First-principles data

Task: estimate the PET-MAD-S 1.6 (machine-learned potential) result for a neutral C interstitial in Zr3Ta2WC6 [P1] (36-atom cell, from the pure elements).
Answer: E_f 4.23 eV